DFT results

Mn4Bi3 (space group C2/m) by r²SCAN => mean density of states in a window of roughly ±0.4 eV centred on EF 0.514 states/eV per atom, spin polarization P close to the Fermi level -19.83 %, largest local spin magnetic moment μ_spin 4.298 Bohr magnetons
Cu3AgAl3 (space group P1), ordered P1 structure with 42% unlike-atom pairs by GGA-PBEsol => mean density of states in a window of roughly ±0.4 eV centred on EF 0.287 states/eV per atom, relative energy taking the P1 atomic ordering with 50% unlike-species pairs as zero 1.742 meV atom⁻¹